Calculated properties

Task: estimate the PBEsol result for monoclinic Al2 Ga4 P3 Sb3 (Pm) (on the lattice of Ga4Al2P3As3).
Answer: theoretical band gap 0.00 eV

Q: What does PBE give for tetragonal Bi2 Ca1 Mn1 (I-4m2) (+4.5% uniaxial strain along [100])?
A: The magnetic moment is 0.00 μB/atom.

Q: What does r²SCAN give for tetragonal N2 Ta1 V1 (P4/mmm) (remark: doubtful)?
A: The volume is 10.1 Å³/atom.

Task: estimate the PBE result for rhombohedral Cu9 V2 Zr1 (R-3m).
Answer: largest spin moment on one atom 2.190 μB